BaCaSbH (P4/nmm) by r2SCAN+rVV10 -> volume 27.2 Å³/atom
NpO3 (P4/mmm) by r2SCAN -> largest atomic moment 0.92 μB, magnetisation 0.00 T, lead of parallel spins over the best other order -11.2 meV per magnetic atom
Cu2CaS2 (P-3m1, #164) by r2SCAN -> calculated band gap 1.62 eV
NaVO3·H2O (P21, #4) by r2SCAN -> energy of formation -1.93 eV/atom
GdLiOSe (P4/nmm, #129) by r2SCAN -> largest atomic moment 6.85 μB, magnetisation 0.00 T, lead of parallel spins over the best other order -5 meV per magnetic atom
ReTaO6 (R3, #146) by r2SCAN+rVV10 -> volume 12.9 Å³/atom
TiBrCl (P-3m1, #164), no spin by HSE06+D3 -> calculated band gap 1.11 eV
diamond (C), doped with 10^17.3 cm⁻³ B, grown at 1700 °C by VASP (PBEsol with hybrid band edges) (remark: in holes, at the solubility limit) -> log10 of the doping limit per cm³ 17.76